Computed values

crystal & symmetry & case & theory & remark & result \\
\hline
3C-SiC & F-43m & Y on Si's site, charge +1, 2 unpaired electrons, no free-carrier scattering & r²SCAN + T-matrix and Boltzmann transport & this method missed its lab check on dopants that give free carriers; the defect's scattering is probably a little low; leaves out scattering by the defect's spin or reorientation; may not be converged in the phonon mesh; rough, as it's largely extrapolated to long waves & phonon heat conductivity for 1 × 10²¹ defects per cubic centimeter at 300 K 50.7 W m⁻¹ K⁻¹ \\
rutile SnO2 & P42/mnm & interstitial Mg, charge +2, no free-carrier scattering, 1e20 defects/cm³, averaged over directions & HSE06 (partly with r²SCAN force constants) + T-matrix and Boltzmann transport & the same calculation in r2SCAN missed its lab check on dopants that give free carriers; the defect's scattering is probably a little low & lattice thermal conductivity at 300 K with defect scattering from force-constant changes only (defect mass neglected) 32.9 W m⁻¹ K⁻¹ \\